Simulation summary

Within PBE0-D3(BJ)/SMD//B3LYP-D4, aqueous-phase Si–O bond scission by HF + H3O⁺ in the SiO2 model cluster Si(OH)3-OSi(OH)2F (3 further explicit waters, etchant at 1 mol/L, its parts already together, associative path) (remark: this method missed its lab check; a lower path may exist) is found to have a Gibbs energy of activation at 25 °C taken as the largest increase from the reactants or any preceding minimum of 60.0 kJ/mol and a common logarithm of the transition-state theory (TST) rate per bond per second with 1 molar pre-associated etchant at 25 °C of 2.3.
the aqueous oxidation of the Si-Si bond of SiH2-SiH2 in the ring SiH2(SiH2)3 (a cluster model of amorphous silicon) by HO2⁻ (3 further explicit waters, etchant at 1 mol/L, an alternative to the lowest path found, multistep oxidation) was studied in r2SCAN-D4/SMD//B3LYP-D4 (remark: this method missed its lab check), where its Gibbs energy of activation at 25 °C taken as the largest increase from the reactants or any preceding minimum equals 31.5 kJ/mol.
Within ωB97M-V/SMD//B3LYP-D4, the reaction of aqueous HF2⁻ with SiH(NH2)2-H (H-rich nitride or polysilazane cluster) that breaks the Si-H bond (3 further explicit waters, etchant at 1 mol/L, a second alternative to the lowest path found, associative path) (remark: this method missed its lab check) is found to have a Gibbs energy of activation at 25 °C taken as the largest increase from the reactants or any preceding minimum of 106.3 kJ/mol.
the aqueous cleavage of the Ge-Ge bond of Ge(OH)-Ge at a corner of a ten-atom cage cut from germanium and capped with H, as on a (111) face (a cluster model of germanium) by F⁻ (3 further explicit waters, etchant at 1 mol/L, direct path with no adduct) was studied in ωB97M-V/C-PCM//B3LYP-D4 (remark: this method missed its lab check; ωB97M-V's barriers for Ge and SiGe are far above those from measured etch rates), where its Gibbs energy of activation at 25 °C taken as the largest increase from the reactants or any preceding minimum equals 132.4 kJ/mol and its log10 k (Eyring, per bond, k in s⁻¹, 25 °C, 1 M etchant) equals -10.4.
Within ωB97M-V/C-PCM//B3LYP-D4, the GeH(SiH3)F-SiH3 + HO2⁻ reaction in aqueous solution (Ge–Si bond oxidation, SiGe cluster model) (3 further explicit waters, etchant at 1 mol/L, multistep oxidation) (remark: this method missed its lab check; ωB97M-V's barriers for Ge and SiGe are far above those from measured etch rates) is found to have a Gibbs free energy barrier at 25 °C (largest rise from the reactants or any preceding minimum, including off-path minima) of 34.3 kJ/mol and a log10 k (Eyring, per bond, k in s⁻¹, 25 °C, 1 M etchant) of 6.8.
the acidic hydrolysis of the Si-Si bond of SiH2F-SiH3 (Si cluster model) by H3O⁺(aq) (3 further explicit waters, etchant at 1 mol/L, an alternative to the lowest path found, direct path with no adduct) was studied in ωB97M-V/SMD//B3LYP-D4 (remark: this method missed its lab check; probably too high, as the hydronium must stay beside the bond), where its Gibbs energy of activation at 25 °C taken as the largest increase from the reactants or any preceding minimum equals 156.8 kJ/mol.
the cleavage of the Ga–P bond by HF in water for the Ga(OH)2(H2O)-PH2 cluster model of GaP (3 further explicit waters, etchant at 1 mol/L, direct path with no adduct) was studied in PBE0-D3(BJ)/SMD//B3LYP-D4 (remark: this method missed its lab check; the metal has fewer neighbors than in many solids, so may react far more easily than its film; the metal may hold too few waters; ωB97M-V's barriers on metals are below measured ones), where its Gibbs free energy barrier at 25 °C (largest rise from the reactants or any preceding minimum, including off-path minima) equals 73.0 kJ/mol and its log10 k (Eyring, per bond, k in s⁻¹, 25 °C, 1 M etchant) equals 0.0.
Within ωB97M-V/C-PCM//B3LYP-D4, In2O3 etching by aqueous HF2⁻ plus NH4⁺ (cluster In(OH)2(H2O)-OIn(OH)2(H2O), In-O bond broken) (3 further explicit waters, etchant at 1 mol/L, its parts already together, a path on which the metal first binds the new group) (remark: this method missed its lab check; the metal has fewer neighbors than in many solids, so may react far more easily than its film; the metal may hold too few waters; ωB97M-V's barriers on metals are below measured ones; forms with a further bridge, which can be much lower, were left out) is found to have a Gibbs free energy barrier at 25 °C (largest rise from the reactants or any preceding minimum, including off-path minima) of 64.7 kJ/mol and a common logarithm of the transition-state theory (TST) rate per bond per second with 1 molar pre-associated etchant at 25 °C of 1.5.